Computed values

Compound	System	measured	Theory	Vacuum work function [eV]
(11-20) AlB2-type zirconium boride surface	d_slab = 6.3 Å	ZrB2 (P6/mmm): work function = 3.74 eV (298 K)	LDA	4.2